{"formula": "HfNi₂Si₂", "sg": "P4/nmm, tetragonal", "xc": "PET-OMat-S (machine-learned potential)", "lowest zone-center optical phonon frequency (negative if imaginary) [cm-1]": 81.52}
{"formula": "(100) NNi₂Ti₆ surface", "sg": "C2/m, monoclinic", "case": "15.1 Å film", "xc": "DFT-r2SCAN", "density of states within about 0.2 eV of the Fermi energy [states/eV per atom]": 1.030}
{"formula": "S", "sg": "P3₂21, trigonal", "case": "substitutional cadmium (Cd_S) (site 1 of 2), 3.7% Cd", "xc": "HSE06+D3(BJ)", "remark": "doubtful: the cell isn't fully relaxed", "computed largest E_g near the Fermi energy [eV]": 2.445, "computed energy gap between occupied and unoccupied states [eV]": 2.445, "measured": "undoped S (orthorhombic, Fddd): band gap 2.6 eV"}
{"formula": "ordered WSe₀.₅Te₁.₅", "sg": "P2/m, monoclinic", "case": "two-dimensional (2D) nanosheet, 1 layer", "xc": "DFT-r2SCAN", "remark": "doubtful", "electron affinity (EA) [eV]": 3.79}